Simulation summary

Crystal  Case  Theory  Remark  Result
(100)-oriented Si₀.₅Ge₀.₅ with a 2×1 surface whose dimer atoms each carry one H  etch step F2(g) → F (on a further Ge and a further Si) + F (on the site's own Si), with the surface's Ge-Si parted (the first reaction of F2 near the Si-Ge dimer bond of (*GeH)(*Si)2SiH), at a site with one Si that starts bonded to H at 1.49, Si at 2.35, Si at 2.36 and Ge at 2.46 Å, 1.22 nm² cell  r²SCAN+rVV10  one random arrangement of the alloy  change in outward dipole moment per cell from the initial surface to the adsorbed products -0.15 e Å
clean InP(110) surface  reaction H2O(g) → OH* + H* (dissociative adsorption; OH goes to the In atom and H to the P atom) at two bonded surface atoms (bare In and bare P), 1.47 nm² cell  r²SCAN+rVV10  -  change in the cell's outward dipole with the products adsorbed, from the surface before the step 0.33 e Å
(101)-oriented alpha-cristobalite SiO₂ with a silanol number of 4.9 OH/nm2 (all single silanols)  reaction La-O-H* + SiH3(NiPr2) → La-O-SiH3* + HNiPr2 (next cycle's ligand exchange; following O-H* + LaCp3 → O-La(C5H5)2* + CpH and then O-La(C5H5)2* + H2O → O-La(C5H5)(OH)* + CpH and then O-La(C5H5)(OH)* + H2O → O-La(OH)2* + CpH; the grafted La is bonded to two O and two OH of the surface), 1.63 nm² cell  r²SCAN+rVV10  the reference surface relaxed to a lower form; the starting fragment isn't quite the equation's  change in outward dipole moment per cell from the pre-reaction to the post-reaction surface (any gaseous product removed) -0.10 e Å
Si(100)-(2×1), with one F on each dimer atom  etch step (*Si)2(*SiF)Si• + SF4(g) → (*Si)2(*SiF)SiF + SF3(g) (the dangling bond taking F from SF4), 1.18 nm² cell  r²SCAN+rVV10  a structure isn't fully relaxed  change in outward dipole moment per cell after the reaction step and removal of any gaseous product, relative to the surface before the step -0.12 e Å
bixbyite In₂O₃(111) fluorinated to 10.1 F nm⁻²  etch step *InF3 + HF(g) → *InF3-F + H (on 1 O) (HF splitting its H-F bond), at a site with one In that starts bonded to O at 2.09, O at 2.17, O at 2.29, F at 2.11, F at 2.16 and F at 2.24 Å, 1.78 nm² cell  r²SCAN+rVV10  the surface has many forms, and lower ones may exist  μ_⊥(TS) − μ_⊥(initial surface) per cell, positive toward the vacuum -0.04 e Å
4H-SiC(000-1):H (1 H per top C)  etch step H(g) → H (on the site's own C), with the surface's Si-C (the named bond) parted, which frees CH4 (the first reaction of H• near the C-Si back bond of (*Si)CH3; once the site has reacted with 2 H2), 0.98 nm² cell  r²SCAN+rVV10  on the hexagonally stacked one of this polytype's two terraces  change in outward dipole moment per cell from the initial surface to the adsorbed products 0.05 e Å
β-Si₃N₄(0001) (NH₂: 6.0/nm², NH: 6.0/nm²)  reaction N-H* + Si3H8 → N-SiH2(SiH3)* + SiH4 (first ligand exchange), 1.50 nm² cell  r²SCAN+rVV10  the saddle covers only part of the step  change in the slab's outward dipole per supercell on going from the initial surface to the saddle point -0.80 e Å; Hirshfeld (stockholder) charge of the reacting N atom in the transition structure -0.22 e; Hirshfeld (stockholder) charge of the reacting H atom in the transition structure 0.03 e
GeO₂(110) (rutile, P4_2/mnm, clean surface)  etch step (*O)GeCl4 → the surface without it + GeCl4(g) (GeCl4 leaving; once the site has reacted with 4 HCl), 1.07 nm² cell  r²SCAN+rVV10  sensitive to the slab's thickness  change in outward dipole moment per cell after the reaction step and removal of any gaseous product, relative to the surface before the step 0.73 e Å
fluorinated bixbyite Y2O3(111), with 9.3 F per nm²  etch step *YF3 + *O + HF(g) + H2O(g) → *YF3-F + *O-H + H2O(g) (HF splitting its H-F bond over YF3 and O, with H2O as the proton's relay), 1.94 nm² cell  r²SCAN+rVV10  the surface has many forms, and lower ones may exist  μ_⊥(TS) − μ_⊥(initial surface) per cell, positive toward the vacuum -0.25 e Å; change in outward dipole moment per cell after the reaction step and removal of any gaseous product, relative to the surface before the step -0.56 e Å
bare (1-102) surface of α-Al₂O₃  etch step CH2F2(g) → CH2F (on 1 Al and 1 O) + F (on 1 Al) (CH2F2 breaking its C-F bond), 1.22 nm² cell  r²SCAN+rVV10  -  change in outward dipole moment per cell from the initial surface to the adsorbed products -0.07 e Å
Ge(111):H (1 H per top Ge)  etch step (*Ge)SiI3 → *GeI + SiI2(g) (SiI2 leaving), 1.25 nm² cell  r²SCAN+rVV10  -  change in outward dipole moment per cell after the reaction step and removal of any gaseous product, relative to the surface before the step -0.03 e Å
bare (100) surface of MgO  etch step COF2(g) → COF (on 1 Mg and 1 O) + F (on 2 Mg), with the surface's Mg-O parted (COF2 breaking its C-F bond), 1.41 nm² cell  r²SCAN+rVV10  the saddle covers only a later part of the step; the saddle may be that of another motion  μ_⊥(TS) − μ_⊥(initial surface) per cell, positive toward the vacuum -0.67 e Å
amorphous InGaZnO4 with 6.9 OH per nm²  reaction O-H* + GaCl3 → O-GaCl2* + HCl (first ligand exchange), 1.16 nm² cell  r²SCAN+rVV10  one patch of a glass that a learned potential made  change in outward dipole moment per cell from the pre-reaction to the post-reaction surface (any gaseous product removed) -0.60 e Å
otherwise clean AlN(11-20) surface  reaction H2(g) + Cl* → H* + HCl(g) (exchange with a surface group; the molecule's H atom bonds to the surface group's Cl atom, and the rest of the molecule stays on the surface) at a surface Al atom, a neighbouring N bears H, 1.07 nm² cell  r²SCAN+rVV10  -  change in outward dipole moment per cell from the pre-reaction to the post-reaction surface (any gaseous product removed) 0.21 e Å